Computed values

* C7H5Br2NO2 (space group P-1, triclinic): M05-2X computed energy band gap 6.41 eV
* CaZnO2 (space group Pmmn): HSE06@PBE computed energy band gap 4.20 eV